{"formula": "hydroxylated α-cristobalite SiO2(101) (single silanols, 4.9 OH/nm²)", "case": "band of the O-H stretch of weakly hydrogen-bonded OH bonded to Si (the lower in wavenumber of 2 such; one mode per cell) at the reacting site after the step Hf-O-H* + AlMe3 → Hf-O-AlMe2* + CH4 (earlier: HfCl4 binds at O-H and loses Cl as HCl, then H2O replaces the grafted group's Cl with OH, releasing HCl (three times)), cell area 1.6 nm²", "xc": "rev-vdW-DF2", "remark": "not checked against measurements; the product may have lower forms", "infrared intensity per cell for polarization perpendicular to the surface [km/mol]": 150}